Calculated properties

With HSE06, we obtain for Ce2Ni2Al3Si5 (Cm, #8) an energy of mixing from CeNiAl4 and CeNiSi4 in the Cmcm structure of -17.80 meV/atom.